| compound | space group | system | functional | remark | result |
|---|---|---|---|---|---|
| ordered Hg0.75Zn0.25Te | R3m | Ag incorporated on the Hg sublattice (site 3 of 3), 1/12 substitution | DFT-r2SCAN | - | lattice parameter a 4.537 Å; unit cell dimension c 44.89 Å; doped-site bond distance d_avg, averaged over the 4 nearest neighbours 2.742 Å; relative change in volume per atom -1.156 % |
| ordered InP0.25As0.75 | Pmn21 | (1 0 0) slab, 4.3 Å thick film | PET-MAD-S 1.6 (machine-learned potential) | - | surface energy σ 0.51 J m-2 |
| C4TaW2Zr | P21/m | (0 1 0) slab, 7.8 Å thick film | DFT-PBEsol | - | surface energy σ 3.19 J m-2 |
| ordered Rb0.5K0.5Au | Amm2 | (1 1 0) slab, 10.0 Å thick film | MGGAC | - | E_vac − E_VBM 3.01 eV |
| Y3PdNiCuAl3 | P3 | neutral Pd-on-Al antisite, 27-atom cell, from the pure elements | DFT-PBEsol | - | defect formation enthalpy ΔHf -0.14 eV |
| ordered ZnS0.2Se0.6Te0.2 | R3m | (11-20) slab, 4.0 Å thick film | DFT-HSE06 | - | EA 2.92 eV |
| AsAuSr | P-6m2 | (11-20) slab, 6.6 Å thick film | DFT-r2SCAN | - | computed bandgap energy 0.00 eV |
| HfCoNiGa | F-43m | Ge substituting for Ga, 1 in 8 | DFT-PBEsol | - | energy of substitution 0.06 eV |
| tricopper silicide | C2/m | neutral vacancy on the Si sublattice, 32-atom supercell, Cu-rich conditions | MACE-MPA-0 (machine-learned potential) | - | defect formation enthalpy ΔHf 0.79 eV |
| BiGe2Sb3Te8 | Cm | Hg incorporated on the Sb sublattice (site 2 of 3), 1/9 substitution | r2SCAN+rVV10 | - | lattice parameter a 7.370 Å; b-axis length 4.242 Å; unit cell dimension c 27.96 Å; doped-site bond distance d_avg, averaged over the 6 nearest neighbours 3.065 Å; relative change in volume per atom -1.096 % |
| Ti3Co2Cu3 | P-62m | (10-10) surface, 5.6 Å film | DFT-PBEsol | - | D(E) averaged from about 0.2 eV below to about 0.2 eV above EF 1.131 states/eV per atom |
| Cl6TiV | C2/m | - | optPBE-vdW | - | largest on-site spin moment 2.174 Bohr magnetons |
| Hg3STe2 | Imm2 | - | DFT-PBEsol | - | enthalpy of formation -0.15 eV/atom |
| ordered Rb0.8K0.2H | R-3m | (11-20) slab, 8.3 Å thick film | HISS | doubtful: it includes the strain energy of another functional's geometry | surface energy σ 0.27 J m-2 |
| La2Pt4PdGa3 | C222 | Zn substituting for Ga (8-fold site), 1 in 9 | DFT-HSE06 | - | D(E) averaged from about 0.4 eV below to about 0.4 eV above EF 0.358 states/eV per atom |
| IrNiPd4 | Amm2 | - | MS-PBEl | - | magnetization M 0.37 μB per atom |
| Au6SiSr | R-3m | (10-10) slab, 7.7 Å thick film | DFT-HSE06 | doubtful: it includes the strain energy of another functional's geometry | surface energy σ 0.49 J m-2 |
| BaBiO6Pt | P312 | neutral Cu in an interstitial position, 27-atom cell, μi = μi(pure element) | DFT-HSE06 | doubtful: it includes the strain energy of another functional's geometry | defect formation enthalpy ΔHf -4.02 eV |
| MnS6F2 | C2/m | sheet, 2 layers | r2SCAN+D3(BJ) | not the ground state | magnetization M 0.56 μB per atom |
| MgZn3Se3Te | R3m | (11-20) surface, 6.2 Å film | DFT-r2SCAN | - | E_vac − E_VBM 5.84 eV |
| Au3CuSn4 | P-3m1 | neutral vacancy on the Au sublattice (site 4 of 4), 48-atom supercell | DFT-HSE06 | - | D(E) averaged from about 0.4 eV below to about 0.4 eV above EF 0.317 states/eV per atom |
| ordered MgS0.25Te0.75 | Pmm2 | - | DFT-r2SCAN | - | lattice parameter a 4.428 Å; b-axis length 8.919 Å; unit cell dimension c 6.200 Å |
| Ca3I17Mn6S | Cm | - | r2SCAN+rVV10 | - | lattice parameter a 15.74 Å; b-axis length 12.51 Å; unit cell dimension c 9.995 Å |
| HfRh2Cu | P4/mmm | neutral O interstitial, 32-atom cell, from the pure elements | MACE-MPA-0 (machine-learned potential) | - | defect formation enthalpy ΔHf -0.78 eV |